Computed values

We ran HSE06 on r2SCAN geometries on an O atom (bonded to 1 In and 2 Ga; 3.76 Å from the defect) at interstitial H (charge -1; as a hydroxyl; nearest metals Zn at 2.4 Å, Zn at 2.4 Å, Ga at 2.6 Å, In at 2.9 Å and In at 3.5 Å) in reduced-density amorphous InGaZnO₄ (ρ = 5.24 g cm⁻³) (remark: such values missed their lab check; a learned potential made the glass; it may ionize in a larger cell; metals trap two of the electrons, and in HSE06 such forms are almost never as stable as charge +1) and found that its C_Q(¹⁷O) is 5.24 MHz.